Simulation summary

InGaAl₂N₄ [#6] by LDA -> mixing energy relative to GaAlN₂ and InAlN₂ in the Pmn21 structure 15.77 meV atom⁻¹